According to HSE06 hybrid DFT, the (001) surface plane of Ta11Ru [Immm, orthorhombic] (13.7 Å film) (remark: doubtful: it includes the strain energy of another functional's geometry) has a surface energy of 2.78 J/m2.

At the MACE-MPA-0 (machine-learned potential) level, the (101) surface plane of Ti4Rh5Al [P4/mmm, tetragonal] (11.5 Å film) shows a surface energy of 2.18 J/m2.

At the GGA-PBEsol level, the (100) surface plane of Sc4SiSe3 [I4/mmm, tetragonal] (8.1 Å film) shows a surface energy of 0.66 J/m2.

According to GGA-PBEsol, the (100) surface plane of BiTeS2O [P4/nmm, tetragonal] (11.8 Å film) has a surface energy of 0.45 J/m2.